Q: What does PBE0-D3(BJ)/SMD//B3LYP-D4 with no outer waters give for the aqueous conversion of [In(C5H8NO2)(H2O)4]²⁺ (octahedral, singlet, ligand bound by 1 amine N and 1 carboxyl O) to [In(C5H9NO2)(OH)(H2O)5]²⁺ (pentagonal bipyramidal, singlet, ligand bound by 1 carboxyl O, protonated at amine N) (balanced by liquid water; ligand, in any protonation state: L-prolinate) (remark: not checked against measurements)?
A: The standard Gibbs energy change at 25 °C is 27.6 kJ/mol.

Q: What does r2SCAN-D4/SMD//B3LYP-D4 with no outer waters give for the aqueous conversion of [Cu(NH3)4(H2O)]³⁺ (square pyramidal, singlet) to [Cu(NH3)4(H2O)2]³⁺ (octahedral, triplet) (balanced by liquid water) (remark: not checked against measurements)?
A: The standard Gibbs energy change at 25 °C is 11.5 kJ/mol.

Q: What does LC-ωPBE-D3(BJ)/SMD//B3LYP-D4 with no outer waters give for the aqueous conversion of [Y(C3H3O4)(H2O)7]²⁺ (square antiprismatic, singlet, ligand bound by 1 carboxyl O, protonated at carboxyl O) to [Y(C3H3O4)(H2O)8]²⁺ (tricapped trigonal prismatic, singlet, ligand bound by 1 carboxyl O, protonated at carboxyl O) (balanced by liquid water; ligand, in any protonation state: malonate) (remark: not checked against measurements)?
A: The standard Gibbs energy change at 25 °C is 27.8 kJ/mol.

Q: What does LC-ωPBE-D3(BJ)/SMD//B3LYP-D4 with no outer waters give for the aqueous conversion of [Ni(C2H3O2)3(H2O)3]⁻ (octahedral, triplet, ligand bound by 3 carboxyl O) to [Ni(C2H3O2)3(H2O)2]⁻ (octahedral, triplet, ligand bound by 4 carboxyl O) (balanced by liquid water; ligand, in any protonation state: acetate) (remark: not checked against measurements)?
A: The standard Gibbs energy change at 25 °C is -5.3 kJ/mol.